ordered Ba₀.₈Sr₀.₂Zn (P4/mmm, no. 123) was studied in DFT (r2SCAN), where its mean Bader charge on barium atoms equals 1.04 e, its mean Bader charge on strontium atoms equals 1.24 e and its mean Bader charge on zinc atoms equals -1.08 e.

Within r2SCAN+U, Ca₆FeMn₇O₂₄Sr₂ (Amm2, no. 38) is found to have a mean Bader charge on strontium atoms of 1.62 e, a mean Bader charge on calcium atoms of 1.64 e, a mean Bader charge on manganese atoms of 2.03 e, a mean Bader charge on iron atoms of 1.99 e and a mean Bader charge on oxygen atoms of -1.22 e.

Within DFT (r2SCAN), I₂KO₈V (P2₁/c, no. 14) is found to have a mean Bader charge on potassium atoms of 0.91 e, a mean Bader charge on vanadium atoms of 2.26 e, a mean Bader charge on iodine atoms of 2.70 e and a mean Bader charge on oxygen atoms of -1.07 e.

CdHo₄Rh (F4̄3m, no. 216) was studied in DFT (r2SCAN), where its mean Bader charge on holmium atoms equals 0.97 e, its mean Bader charge on rhodium atoms equals -2.44 e and its mean Bader charge on cadmium atoms equals -1.41 e.